Calculated properties

Bi2OS2 (No. 129), +6.75% shear strain between [001] and [100] by HSE06+D3 (remark: without LO-TO splitting) -> maximum zone-center phonon frequency (no LO-TO splitting) 499 cm⁻¹
Tl2SeBr6 (No. 87) by PET-OMat-S (machine-learned potential) -> volume per atom 33.8 Å3/atom
ZrZn2Sb (No. 119) by DFT-PBEsol -> lowest optical phonon frequency at Γ (imaginary shown as negative) 80.19 cm⁻¹, phonon-induced electrical resistivity parallel to the basal plane at 300 K 20.78 uOhm cm, phonon-induced electrical resistivity in the c direction at 300 K 33.60 uOhm cm, electron-phonon coupling constant λ 0.334, electronic mean free path at T = 300 K 7.710 nm
LaCuAl3 (No. 107) by HISS -> lowest optical phonon frequency at Γ (imaginary shown as negative) 114.3 cm⁻¹
PtRh5 (No. 189) by PET-OMat-S (machine-learned potential) -> volume per atom 14.4 Å3/atom
delafossite YCuO2 (R-3m), +1% uniaxial strain along [11-20] by DFT-HSE06 -> calculated band gap 3.88 eV; vs observed: unstrained YCuO2 (phase not stated): optical gap = 3.5 eV
Ca2AuCuP2 (No. 187) by DFT-r2SCAN -> electronic density of states near the Fermi level (within about 0.2 eV) 0.174 states/eV per atom
W3CuAl2 (No. 10) by r2SCAN+rVV10 -> electronic density of states near the Fermi level (within about 0.2 eV) 0.472 states/eV per atom